Simulation summary

bare W(110) surface, reaction MoOCl4 → MoOCl3* + Cl* at a full inhibitor layer of trimethoxy(propyl)silane (bound by Si(nPr)(OMe)3 → SiC5H13O2* + CH2O* + ½ H2; 2.0 per nm²), less one molecule per cell,, 1.48 nm² of surface per supercell
functional: r2SCAN+rVV10
remark: not checked against measurements; other bonds change too; the reference layer relaxed to a lower form
ΔE_rxn (separated reactants → adsorbed products): -7.05 eV